DFT results

crystal & space group & system & method & remark & result \\
\hline
Mg$_{3}$Si$_{2}$ & P4/mbm, no. 127 & point defect $\mathrm{B_{i}}$ & r2SCAN & - & B binding energy (one added atom) -1.29 eV; change in cell volume induced by one extra boron atom 8.9 Å3; net cell magnetic moment change ΔM for one added B atom 0.00 μ_B \\
GeSiS4 & I-4 & interstitial B & r2SCAN & with the framework broken & B binding energy (one added atom) -1.53 eV \\
Ni7PtSi8 & P-1 & interstitial B & r2SCAN & with the framework broken & B binding energy (one added atom) -2.08 eV \\
Pd$_{6}$Sr$_{2}$Ge & C2/m, no. 12 & point defect $\mathrm{B_{i}}$ & r2SCAN & - & B binding energy (one added atom) 0.06 eV; change in cell volume induced by one extra boron atom 15.1 Å3; net cell magnetic moment change ΔM for one added B atom 0.00 μ_B \\
orthorhombic barium metasilicate & - & point defect $\mathrm{B_{i}}$ & r2SCAN & with the framework broken & B binding energy (one added atom) -3.33 eV \\
GaBeIr$_{2}$ & Fm$\bar{3}$m, no. 225 & point defect $\mathrm{B_{i}}$ & r2SCAN & - & B binding energy (one added atom) -1.78 eV; change in cell volume induced by one extra boron atom 10.5 Å3; net cell magnetic moment change ΔM for one added B atom 0.00 μ_B \\
Y3InN & Pm-3m & interstitial B & r2SCAN & - & B binding energy (one added atom) -1.42 eV; change in cell volume induced by one extra boron atom 11.1 Å3; net cell magnetic moment change ΔM for one added B atom 0.00 μ_B \\
PdNi$_{7}$Si$_{8}$ & P$\bar{1}$, no. 2 & point defect $\mathrm{B_{i}}$ & r2SCAN & - & B binding energy (one added atom) -2.15 eV; change in cell volume induced by one extra boron atom 10.0 Å3; net cell magnetic moment change ΔM for one added B atom 0.00 μ_B \\
τ4-Al$_{3}$FeSi$_{2}$ & Pbcn, no. 60 & point defect $\mathrm{B_{i}}$ & r2SCAN & - & B binding energy (one added atom) -1.03 eV; change in cell volume induced by one extra boron atom 5.0 Å3; net cell magnetic moment change ΔM for one added B atom 0.00 μ_B \\
Rh$_{2}$As & Pnma, no. 62 & point defect $\mathrm{B_{i}}$ & r2SCAN & - & B binding energy (one added atom) -0.42 eV; change in cell volume induced by one extra boron atom 15.9 Å3; net cell magnetic moment change ΔM for one added B atom 0.00 μ_B \\
Zr5O2N5 & C2/m & interstitial B & r2SCAN & - & B binding energy (one added atom) -0.98 eV; change in cell volume induced by one extra boron atom 2.9 Å3; net cell magnetic moment change ΔM for one added B atom 0.00 μ_B \\
W$_{7}$Ta & Im$\bar{3}$m, no. 229 & point defect $\mathrm{B_{i}}$ & r2SCAN & - & B binding energy (one added atom) -1.62 eV; change in cell volume induced by one extra boron atom 10.5 Å3; net cell magnetic moment change ΔM for one added B atom 0.00 μ_B \\
Ru$_{7}$Ta & P$\bar{6}$m2, no. 187 & point defect $\mathrm{B_{i}}$ & BEEF-vdW & - & B binding energy (one added atom) 0.16 eV; change in cell volume induced by one extra boron atom 8.2 Å3; net cell magnetic moment change ΔM for one added B atom 0.00 μ_B \\
Sr3Mg4Si4 & Immm & interstitial B & r2SCAN & with the framework broken & B binding energy (one added atom) -1.21 eV \\
Zr$_{6}$O & P$\bar{3}$1m, no. 162 & point defect $\mathrm{B_{i}}$ & r2SCAN & - & B binding energy (one added atom) 0.61 eV; change in cell volume induced by one extra boron atom 9.5 Å3; net cell magnetic moment change ΔM for one added B atom 0.00 μ_B \\
MnNi15Zn4 & P4/mmm & interstitial B & r2SCAN & - & B binding energy (one added atom) 0.74 eV; change in cell volume induced by one extra boron atom 7.7 Å3; net cell magnetic moment change ΔM for one added B atom -1.96 μ_B \\
copper manganese arsenide & Pnma, no. 62 & point defect $\mathrm{B_{i}}$ & r2SCAN & may include the filling of a band & B binding energy (one added atom) -3.13 eV \\
Al$_{3}$YN$_{4}$ & Cm, no. 8 & point defect $\mathrm{B_{i}}$ & r2SCAN & with the framework broken & B binding energy (one added atom) -2.30 eV \\
theta-CuAl2 & I4/mcm & interstitial B & r2SCAN & - & B binding energy (one added atom) -1.04 eV; change in cell volume induced by one extra boron atom 8.3 Å3; net cell magnetic moment change ΔM for one added B atom 0.00 μ_B \\
In$_{2}$BiTe$_{3}$ & Immm, no. 71 & point defect $\mathrm{B_{i}}$ & r2SCAN+rVV10 & - & B binding energy (one added atom) -2.08 eV; change in cell volume induced by one extra boron atom 12.3 Å3; net cell magnetic moment change ΔM for one added B atom 0.00 μ_B \\
Hf$_{2}$ScN$_{3}$ & P$\bar{3}$m1, no. 164 & point defect $\mathrm{B_{i}}$ & r2SCAN & with one N atom pushed out of its site & B binding energy (one added atom) -3.38 eV; change in cell volume induced by one extra boron atom 14.3 Å3 \\
Fe$_{5}$GeB$_{2}$ & I4/mcm, no. 140 & point defect $\mathrm{B_{i}}$ & r2SCAN & - & B binding energy (one added atom) -1.50 eV; change in cell volume induced by one extra boron atom 5.4 Å3; net cell magnetic moment change ΔM for one added B atom -1.12 μ_B \\
Ni4NdSi & Cmmm, no. 65 & B interstitial & r2SCAN & 4f moments left out & B binding energy (one added atom) -0.96 eV; change in cell volume induced by one extra boron atom 12.2 Å3; net cell magnetic moment change ΔM for one added B atom 0.00 μ_B \\
monoclinic cobalt monogermanide & - & point defect $\mathrm{B_{i}}$ & r2SCAN & - & B binding energy (one added atom) -0.91 eV; change in cell volume induced by one extra boron atom 3.8 Å3; net cell magnetic moment change ΔM for one added B atom 0.00 μ_B \\